CdPbGe₂Cl₈ (P1̄) by r²SCAN+rVV10 -> modulus of the germanium nuclear quadrupole coupling e²Qq/h 35.7 MHz, highest nuclear quadrupole resonance frequency of germanium 5.55 MHz
Al₃LiRb₂H₁₂ (R3̄m) by DFT (r2SCAN) -> modulus of the lithium nuclear quadrupole coupling e²Qq/h 0.0082 MHz, highest nuclear quadrupole resonance frequency of lithium 0.0041 MHz, electric field gradient Vzz at Al -3.35 ×10²¹ V/m², EFG asymmetry (Al) 0.23, modulus of the aluminum nuclear quadrupole coupling e²Qq/h 11.9 MHz, highest nuclear quadrupole resonance frequency of aluminum 3.52 MHz
Zr2V2Ru (I4/mmm) by DFT (r2SCAN) -> modulus of the vanadium nuclear quadrupole coupling e²Qq/h 3.27 MHz, highest nuclear quadrupole resonance frequency of vanadium 0.699 MHz, electric field gradient Vzz at Ru -3.07 ×10²¹ V/m², EFG asymmetry (Ru) 0.08, modulus of the ruthenium nuclear quadrupole coupling e²Qq/h 34.1 MHz, highest nuclear quadrupole resonance frequency of ruthenium 10.2 MHz
Al₂InLiCl₈ (P3̄m1) by r²SCAN+rVV10 -> modulus of the indium nuclear quadrupole coupling e²Qq/h 65.8 MHz, highest nuclear quadrupole resonance frequency of indium 11.0 MHz, electric field gradient Vzz at Al -0.94 ×10²¹ V/m², EFG asymmetry (Al) 0.00, modulus of the aluminum nuclear quadrupole coupling e²Qq/h 3.34 MHz, highest nuclear quadrupole resonance frequency of aluminum 1.00 MHz